Computed values

| Compound | Symmetry | Method | Result |
|---|---|---|---|
| YCuAu4Ga2 | R-3m | DFT-r2SCAN | reflectance at a wavelength of 450 nm 55 %; reflectance at a wavelength of 550 nm 61 %; reflectance at a wavelength of 633 nm 76 %; reflectance at a wavelength of 650 nm 78 % |
| Ba2ScGeS5 | Cmc2_1 | r²SCAN+rVV10 | bulk elastic modulus 47 GPa |